{"formula": "LuTa4Re3Os2", "sg": "No. 166", "xc": "r2SCAN meta-GGA", "bulk modulus K [GPa]": 265}